When one impact of a neutral 50 eV Ar atom on Si(100)-(2×1):Cl with one Cl per dimer Si atom (incident along the normal, aimed at a point 0.1 Å from the highest atom, which is Cl, on a line that passes 0.10 Å from Cl 1.9 Å above the top and 0.67 Å from Si at the top, slab at 0 K, depths below the host's highest atom, negative above it) is calculated with r²SCAN molecular dynamics (remark: one trajectory, not a mean), the potential energy change at 0.8 fs is -0.01 eV, the potential energy change at 5 fs is 0.07 eV, the potential energy change at 9.2 fs is 1.08 eV, the potential energy change at 13.5 fs is 7.75 eV, the potential energy change at 18.8 fs is 26.52 eV and the potential energy change at 20.1 fs is 25.39 eV.
We ran r²SCAN molecular dynamics on one impact of a neutral 8 eV He atom on adsorbate-free W(100) (θ = 0° from the surface normal, impact parameter b = 0.53 Å (W, top layer) and 1.73 Å (W, depth 1.5 Å), T_slab = 0 K, depth = 0 at the topmost host atom, negative above) (remark: one trajectory, not a mean) and found that its potential energy change at 20.3 fs is 0.80 eV, its potential energy change at 23.9 fs is 0.46 eV, its potential energy change at 27.4 fs is 0.24 eV, its potential energy change at 30.8 fs is 0.15 eV, its potential energy change at 34.2 fs is 0.13 eV and its potential energy change at 76.1 fs is 0.33 eV.